| crystal | symmetry | case | theory | remark | result |
|---|---|---|---|---|---|
| HfO2 | Pca21 | interstitial O, charge -1, spin 1/2, about C1 symmetry, nucleus: O with 3 Hf at 2.05 to 2.14 Å, 2.48 Å from the atom with the most spin | DD-PBE0 on HSE06 geometries | this charge is never the stable one; the electron may be partly the host's own | isotropic part of the ¹⁷O hyperfine tensor -5.92 MHz; ¹⁷O anisotropic HFCC A<sub>aniso</sub> (A∥ = A<sub>iso</sub> + 2A_aniso) -5.33 MHz; eQV_zz/h at the ¹⁷O nucleus 1.98 MHz; Voronoi spin population of the atom 0.029 electrons |
| monoclinic (P21/c) Hf0.5Zr0.5O2 with Ta on 6.25% of the cation sites and N on 3.12% of the anion sites | - | stress-free, one quasi-random Hf15Zr15Ta2O62N2 cell | GGA-PBEsol | not checked against measurements | energy difference from the polar Pca2_1 phase, E − E(Pca2_1) -62.9 meV per formula unit |
| copper | Fm-3m | Be_Cu at the (111) extrinsic stacking fault | PBEsol on r2SCAN geometries | not checked against measurements | segregation energy at the site closest to the fault plane (negative = bound) -0.016 eV; segregation energy at the lowest-energy site near the fault (negative = bound) -0.036 eV |
| free-standing monolayer 1H-MoS<sub>2</sub> with a 21.8°, S-S-bonded 5-7 tilt boundary and one adsorbed Ta atom | - | - | HSE06+rVV10 on r2SCAN+rVV10 geometries | the same calculation in r2SCAN+rVV10 missed its lab check | binding strength at the deepest site, measured from the isolated atom (positive if bound) 10.60 eV; energy of the most strongly bound site measured from the adatom state on the pristine sheet -7.67 eV |
| β-gallia | - | gallium-site vacancy next to a substitutional nitrogen impurity at the oxygen site, charge -1, spin 1/2, on the Ga site with 4 O at a mean 1.84 Å and the O site with 3 Ga at a mean 1.87 Å, about C1 symmetry, nucleus: O with 1 N at 1.34 Å and 1 Ga at 2.05 Å, 1.34 Å from the atom with the most spin | r2SCAN on HSE06 geometries | this charge is never the stable one; in a test radical the isotropic part was over 25% off the all-electron value | isotropic part of the ¹⁷O hyperfine tensor -40.1 MHz; ¹⁷O anisotropic HFCC A<sub>aniso</sub> (A∥ = A<sub>iso</sub> + 2A_aniso) -42.6 MHz |
| free pair of neutral arsenic and tin atoms | - | pair energy minus the sum of the isolated-atom energies, lowest state found | scalar-relativistic LDA | not checked against measurements | pair interaction energy at an interatomic distance of 0.3 Å 9915.9 eV; pair interaction energy at an interatomic distance of 0.35 Å 6688.3 eV; pair interaction energy at an interatomic distance of 0.4 Å 4730.0 eV; pair interaction energy at an interatomic distance of 0.45 Å 3337.6 eV; pair interaction energy at an interatomic distance of 0.5 Å 2387.9 eV; pair interaction energy at an interatomic distance of 0.6 Å 1327.5 eV |
| clean α-Al<sub>2</sub>O<sub>3</sub>(0001) slab | - | C atom (in C9H24HfN3; bonded to 3 H and N; one of 3 alike) of the adsorbed product of the step Hf(NEtMe)4 → Hf(NEtMe)3* + NEtMe*, adsorbate coverage of 0.73 per nm² | r2SCAN+rVV10 | the product may have lower forms | length of the shortest carbon–hydrogen bond 1.09 Å; largest bonded C–H distance 1.10 Å; interatomic distance between bonded C and N atoms 1.48 Å; height relative to the topmost heavy atom of the surface before adsorption 2.9 Å |
| amorphous oxide with a metal composition of In:Ga:Zn = 2:1:1 | - | O atom (bonded to 3 In at 2.07 to 2.14 Å), pristine structure from quench run 3 | HSE06 on r2SCAN geometries | such values missed their lab check; a learned potential made the glass | nuclear quadrupole coupling constant C_Q of ¹⁷O 5.52 MHz |
| Ga dangling bond (backed by two As and one O) with Mg in place of the Ga near the interface of Al2O3 on Ga-terminated GaAs(001) | - | 0.7 Å into the GaAs from interface 1, its upper cation-terminated (001) face against Al<sub>2</sub>O<sub>3</sub> | HSE | one site in one model; the defect moves or rebonds away from this site; this method missed its lab check | Fermi level position above the GaAs VBM where the stable charge state changes between +2 and 0 0.07 eV |
| tungsten | Im-3m | Re replacing W at the peak of the γ-surface path for a 1/2[11-1] displacement on (112) | r²SCAN | - | net atomic charge of Re from Bader analysis, site nearest the fault plane -0.69 e; distance between rhenium and its closest atom, for Re on the site nearest the fault plane 2.688 Å; Bader charge on Re in the bulk-like region far from the fault -0.72 e; d<sub>NN</sub>(Re) far from the fault 2.739 Å; ΔV<sub>rel</sub> at a site remote from the fault plane -1.1 Å3 |
| clean Ru(0001) surface | - | C atom (in C9H9O3Ru; bonded to 3 C and Ru) of the adsorbed product of the step Ru(dmbd)(CO)3 → C9H9O3Ru* + H* (Ru(dmbd)(CO)3 dissociates at a C-H bond of one of the diene's methyls; dmbd = 2,3-dimethylbutadiene), adsorbate coverage of 0.99 per nm² | RPBE ΔSCF on r2SCAN+rVV10 geometries | not checked against measurements; the product may have lower forms | core-level C 1s binding-energy shift (relative to C bonded to 3 C and Ru in gaseous Ru(dmbd)(CO)3, after adding the adsorbate-free surface's work function) -0.70 eV |
| single Pb atom on unsupported 1H-phase WSe<sub>2</sub> monolayer with one W atom removed | - | - | RPBE on r2SCAN+rVV10 geometries | the same calculation in r2SCAN+rVV10 missed its lab check | binding strength at the deepest site, measured from the isolated atom (positive if bound) 2.03 eV; penetration transition-state energy vs. free atom -0.76 eV; energy of the most strongly bound site measured from the adatom state on the pristine sheet -1.61 eV; transition-state energy of through-layer migration, adatom on the pristine layer as reference -0.34 eV |
| β-Si<sub>3</sub>N<sub>4</sub>(0001) covered with NH<sub>2</sub> (6.0 nm⁻²) and NH (6.0 nm⁻²) | - | band of the symmetric C-H stretch of CH3 bonded to N (4 modes per cell) at the reacting site after the step N-H* + Hf(NMe2)4 → N-Hf(NMe2)3* + HNMe2, 1.5 nm² per periodic cell | rev-vdW-DF2 | such values missed their lab check in r2SCAN+rVV10; the product may have lower forms | ω<sub>harm</sub> (intensity-weighted mean) 2827 cm^-1 |
| O-terminated TiN(111) (1 ML of O on the sites of the next N layer, with H on one third of the O atoms) | - | C atom (bonded to 3 H and N; one of 2 alike) of intact adsorbed HNMe2, adsorbate coverage of 1.08 per nm² | r2SCAN ΔSCF on r2SCAN+rVV10 geometries | not checked against measurements; an idealized termination; at best metastable, as a reacted form is lower; the hole is probably overscreened in this small cell | core-level C 1s binding-energy shift (relative to C bonded to 3 H and N in gaseous HNMe2, after adding the adsorbate-free surface's work function) -0.45 eV; final-state (screening) part of the C 1s shift (relative to C bonded to 3 H and N in gaseous HNMe2, after adding the adsorbate-free surface's work function) -1.64 eV |
| gas-phase reaction Al(CH3CH(CH2)CH3)3 → Al(CH3CH(CH2)CH3)2(CH3) + CH3CHCH2 | - | - | r2SCAN+rVV10//PBE0-D3(BJ) | not checked against measurements | ΔH<sub>rxn</sub> at 298 K 82.9 kJ/mol |
| an O vacancy holding one H in amorphous In-Ga-Zn oxide (In:Ga:Zn = 1:3:2) | - | charge -1, with H bonded to Ga at 1.53 Å, and 2.35 Å from the nearest O | r²SCAN | a learned potential made the glass; this method's wavenumbers just missed their lab check | highest-frequency H vibrational mode (harmonic) 2038 cm^-1; Bader charge on H -0.36 e |